Calculated properties

Si, substitutional Al next to substitutional Zn, charge 0, spin 1/2, about Cs symmetry, nucleus: Si with 4 Si at 2.36 to 2.37 Å, 3.82 Å from the atom with the most spin, mean of 2 alike / HSE06 (remark: the cell is far too small for this state; the isotropic part lacks core polarization) / ²⁹Si HFC Axx (principal value of smallest magnitude) -1.95 MHz / ²⁹Si principal hyperfine coupling constant (intermediate in magnitude) -2.09 MHz / largest-magnitude principal value of the ²⁹Si hyperfine tensor -10.8 MHz